r2SCAN+rVV10 run on polar orthorhombic (Pca21) ZrO2 with Y on 12.5% of the cation sites and compensating vacancies on 3.12% of the O sites, with the dopants filling adjacent cation planes in turn, normal to the polar phase's a axis, stress-free, Zr28Y4O62 cell, uniform polarization reversal with the polar and spacer layers swapping roles (remark: the polar phase is strongly distorted) finished: transition-state cell volume normalized per cation site = 34.48 Å3, calculated bandgap (at the transition state) = 3.65 eV
r2SCAN+rVV10 run on wurtzite Al0.75Sc0.25N with La on 16.7% of the cation sites, (0001) film at 0% biaxial strain, one quasi-random Al28Sc12La8N48 cell finished: cell volume per cation = 25.51 Å3, lattice parameter ratio c/a = 1.548, average internal parameter u = 0.3928, mean biaxial stress (tension positive) = 0.0 GPa